Simulation summary

When a sheet of orthorhombic WMoTe₄ (Cmm2, orthorhombic) (1 monolayer) is calculated with r2SCAN+rVV10, the mean NN distance is 2.720 Å, the vertical distance between the top and bottom atoms is 3.595 Å, the a is 3.539 Å and the unit-cell parameter b is 6.132 Å.
When the (112̄0) facet of rhombohedral Ag₃Cu (R3̄m, rhombohedral) (thickness t = 4.2 Å) is calculated with r²SCAN, the mean NN distance is 2.666 Å, the slab thickness between the outermost nuclei is 2.814 Å and the min. internuclear distance is 2.307 Å.
We ran r²SCAN on the (100) facet of orthorhombic MoRh₂ (Pnma, orthorhombic) (thickness t = 7.1 Å) and found that its mean NN distance is 2.617 Å, its slab thickness between the outermost nuclei is 5.402 Å and its min. internuclear distance is 2.567 Å.
We ran r²SCAN on the (110) facet of tetragonal Ca₂PdIn (P4/mmm, tetragonal) (thickness t = 5.0 Å) and found that its mean NN distance is 2.947 Å, its slab thickness between the outermost nuclei is 2.852 Å and its min. internuclear distance is 2.838 Å.
We ran GGA-PBEsol on the (110) facet of M-type GdTaO₄ (C2/c, monoclinic) (thickness t = 9.6 Å) and found that its mean NN distance is 1.962 Å, its slab thickness between the outermost nuclei is 8.576 Å and its min. internuclear distance is 1.844 Å.
When the (010) facet of orthorhombic ZrMoGe (Pnma, orthorhombic) (thickness t = 7.1 Å) is calculated with r²SCAN, the mean NN distance is 2.587 Å, the slab thickness between the outermost nuclei is 5.772 Å and the min. internuclear distance is 2.456 Å.
We ran r²SCAN on the (010) facet of orthorhombic Cu₂GeSe₃ (thickness t = 11.7 Å) and found that its mean NN distance is 2.348 Å, its slab thickness between the outermost nuclei is 9.975 Å and its min. internuclear distance is 2.323 Å.
When the (001) facet of tetragonal CrAl₄ (I4/m, tetragonal) (thickness t = 10.3 Å) is calculated with GGA-PBEsol (remark: doubtful), the mean NN distance is 2.635 Å, the slab thickness between the outermost nuclei is 8.842 Å and the min. internuclear distance is 2.615 Å.
When the (010) facet of monoclinic Cd₃SSe₂ (Cc, monoclinic) (thickness t = 19.1 Å) is calculated with HSE, the mean NN distance is 2.562 Å, the slab thickness between the outermost nuclei is 17.53 Å and the min. internuclear distance is 2.468 Å.
When the (010) facet of orthorhombic CuTiGe (Pnma, orthorhombic) (thickness t = 5.7 Å) is calculated with r²SCAN, the mean NN distance is 2.468 Å, the slab thickness between the outermost nuclei is 4.323 Å and the min. internuclear distance is 2.376 Å.
We ran HSE06+D3 on a sheet of monoclinic HfZrS₂Se₂ (Cm, monoclinic) (1 monolayer) and found that its mean NN distance is 2.581 Å, its vertical distance between the top and bottom atoms is 3.267 Å, its a is 3.705 Å and its unit-cell parameter b is 12.81 Å.
When the (110) facet of cubic LiScPdGe (F4̄3m, cubic) (thickness t = 6.6 Å) is calculated with r²SCAN, the mean NN distance is 2.590 Å, the slab thickness between the outermost nuclei is 7.135 Å and the min. internuclear distance is 2.514 Å.
We ran r²SCAN on the (100) surface of Y4Ru3Ni (I4/mmm) (4.7 Å film) and found that its mean NN distance is 2.627 Å, its slab thickness between the outermost nuclei is 2.980 Å and its min. internuclear distance is 2.579 Å.
We ran HSE on the (001) facet of monoclinic LaPbO₂Cl (P2₁/m, monoclinic) (thickness t = 15.8 Å) and found that its mean NN distance is 2.449 Å, its slab thickness between the outermost nuclei is 14.42 Å and its min. internuclear distance is 2.252 Å.
When the (100) facet of tetragonal U₂Pt₂In (P4₂/mnm, tetragonal) (thickness t = 7.4 Å) is calculated with GGA-PBEsol, the mean NN distance is 2.641 Å, the slab thickness between the outermost nuclei is 6.166 Å and the min. internuclear distance is 2.471 Å.
When the (100) surface of CuCN2 (Cmcm) (7.4 Å film) is calculated with r²SCAN, the mean NN distance is 1.435 Å, the slab thickness between the outermost nuclei is 5.861 Å and the min. internuclear distance is 1.229 Å.
When the (110) facet of tetragonal WPt₅Cu₄ (P4/mmm, tetragonal) (thickness t = 3.9 Å) is calculated with r²SCAN, the mean NN distance is 2.581 Å, the slab thickness between the outermost nuclei is 2.092 Å and the min. internuclear distance is 2.552 Å.
When the (111) facet of cubic Y₆Al₂O (Fm3̄m, cubic) (thickness t = 5.5 Å) is calculated with r²SCAN, the mean NN distance is 2.579 Å, the slab thickness between the outermost nuclei is 2.902 Å and the min. internuclear distance is 2.402 Å.
We ran GGA-PBEsol on the (110) surface of CoNiCu (P4mm) (6.9 Å film) and found that its mean NN distance is 2.388 Å, its slab thickness between the outermost nuclei is 5.268 Å and its min. internuclear distance is 2.306 Å.
When the (112̄0) facet of rhombohedral La₅NS₄ (R3̄m, rhombohedral) (thickness t = 4.0 Å) is calculated with r²SCAN, the mean NN distance is 2.633 Å, the slab thickness between the outermost nuclei is 2.299 Å and the min. internuclear distance is 2.247 Å.
We ran r²SCAN on the (101) surface of NbPd2Al3 (P4/mmm) (14.1 Å film) and found that its mean NN distance is 2.604 Å, its slab thickness between the outermost nuclei is 13.16 Å and its min. internuclear distance is 2.500 Å.
We ran GGA-PBEsol on the (110) facet of tetragonal Ti₅Fe₄Rh (P4/mmm, tetragonal) (thickness t = 8.3 Å) and found that its mean NN distance is 2.447 Å, its slab thickness between the outermost nuclei is 6.461 Å and its min. internuclear distance is 2.308 Å.
When a sheet of monoclinic PdBr₃ (C2/m, monoclinic) (3L) is calculated with r2SCAN+D3(BJ), the mean NN distance is 2.512 Å, the vertical distance between the top and bottom atoms is 14.56 Å and the average interlayer spacing is 5.796 Å.
We ran r²SCAN on the (001) facet of orthorhombic Ti₂VSi₆ (C222, orthorhombic) (thickness t = 19.4 Å) and found that its mean NN distance is 2.519 Å, its slab thickness between the outermost nuclei is 17.36 Å and its min. internuclear distance is 2.497 Å.